lithium calcium silicate (Li2CaSiO4) [I-42m], (100)-oriented surface, film 12.6 angstroms in thickness by r2SCAN meta-GGA => electron affinity χ 2.72 eV
ScAlN2(10-10) slab [R-3m], film 3.5 angstroms in thickness by DFT (PBEsol) => ionization potential 4.21 eV
Ni4GeSi, (010)-cut slab, ~10 Å thick, indexed on the ordered crystal's axes, outermost Ge replaced by Ti by DFT (PBEsol) => near-Fermi-level density of states (DOS, window half-width ≈ 0.2 eV) 0.662 states/eV per atom
SiGe3C4 [P-43m] by CHGNet 0.3.0 (machine-learned potential) => G_VRH 35.58 GPa, Young's modulus E in the Hill approximation 102.7 GPa, energy relative to the composition-weighted average of SiC and GeC in their F-43m forms -15.84 meV per atom, νH 0.442, Vickers hardness HV from an empirical formula 5.373 GPa, speed of sound (longitudinal, polycrystalline) 8.136 km s⁻¹